DFT results

Within DFT-r2SCAN, substitutional F on the O site in amorphous In-Ga-O (In:Ga = 3:1) (on a threefold O site with Ga (1.84, 1.88 Å) and In (2.18 Å) neighbors in the defect-free host, Fermi energy at the conduction band edge, with respect to ½F₂ and ½O₂) (remark: a learned potential made the glass; not checked against measurements; one site in one model) is found to have a formation energy (charge +1) of -0.66 eV.